{"formula": "Hf2Zr2Se7Te", "sg": "Pm", "case": "+0.75% uniaxial strain along [100]", "xc": "MACE-MPA-0+D3(BJ) (machine-learned potential)", "strain energy [meV atom⁻¹]": 0.438, "uniaxial stress (tension positive) [GPa]": 0.746}